First-principles data

Zn$_7$S$_5$Se$_2$ [No. 160] was studied in Stillinger-Weber (force field) (remark: without LO-TO splitting), where its highest zone-center phonon frequency equals 466 cm⁻¹.
Zn$_2$CdMgS$_4$ [No. 156] (P3m1 ordered phase, 30% dissimilar pairs) was studied in WC (remark: doubtful: it includes the strain energy of another functional's geometry), where its formation energy equals -0.9 eV per atom.
Within PBEsol, AlPbZn [No. 99] (remark: doubtful) is found to have a density of states within about 0.2 eV of the Fermi level of 0.438 states/eV per atom and a mean Fermi velocity of 9.989 10⁵ m/s.
Within PBEsol, CSi$_7$ [No. 38] (-1% [010] uniaxial strain) is found to have a lattice constant a of 3.639 Å, a lattice constant b of 7.291 Å, a lattice constant c of 10.41 Å, a density of 2.508 g/cm³, a mean distance to the nearest neighbour of 2.136 Å and a shortest distance from C to its first shell of neighbours of 1.980 Å.